DFT results

crystal; symmetry; functional; result; experimental value
ScB12; Fm-3m; r²SCAN; "ρ_calc 2.86 g/cm3; energy relative to competing phases -18 meV per atom; E_coh per atom 6.25 eV per atom; density of states at the Fermi level 0.08 per eV per atom"; density = 2.836 g/cm³ (cubic, X-ray density)
KSbS2; C2/c; r²SCAN+rVV10; "ρ_calc 3.26 g/cm3; energy relative to competing phases -24 meV per atom; E_coh per atom 3.34 eV per atom"; density = 3.19 g/cm³ (direct density measurement)
NaZnAs; P4/nmm; r²SCAN; "ρ_calc 4.48 g/cm3; energy relative to competing phases -94 meV per atom; E_coh per atom 2.35 eV per atom"; -
RbLi2AcF6; P4/mmm; r²SCAN; "ρ_calc 5.93 g/cm3; energy relative to competing phases 21 meV per atom; E_coh per atom 4.94 eV per atom"; -
KBrF4; I4/mcm; r²SCAN; "ρ_calc 3.08 g/cm3; energy relative to competing phases -76 meV per atom; E_coh per atom 2.69 eV per atom"; -
Y4CdTe3; Pm-3m; r²SCAN+rVV10; "ρ_calc 6.10 g/cm3; energy relative to competing phases 57 meV per atom; E_coh per atom 4.50 eV per atom; density of states at the Fermi level 0.51 per eV per atom"; -
NaTl2ScF6; Fm-3m; r²SCAN; "ρ_calc 6.22 g/cm3; energy relative to competing phases -37 meV per atom; E_coh per atom 4.57 eV per atom"; -
BaMgSn2; Cmcm; r²SCAN; "ρ_calc 5.22 g/cm3; energy relative to competing phases 50 meV per atom; E_coh per atom 3.14 eV per atom; density of states at the Fermi level 0.27 per eV per atom"; -
AcNiSn; I4_1md; r²SCAN; "ρ_calc 8.52 g/cm3; E_coh per atom 4.39 eV per atom; density of states at the Fermi level 0.784 per eV per atom"; -
CuI; R-3m; r²SCAN+D4; "ρ_calc 5.79 g/cm3; energy relative to competing phases 76 meV per atom"; CuI (F-43m): density = 5.65 g/cm³ (298 K)
SrBe2N2; I4/mcm; r²SCAN; "ρ_calc 3.75 g/cm3; energy relative to competing phases -122 meV per atom; E_coh per atom 5.02 eV per atom"; -
LiTaS3; C2/m; r²SCAN; "ρ_calc 4.60 g/cm3; energy relative to competing phases -1 meV per atom; E_coh per atom 4.92 eV per atom"; -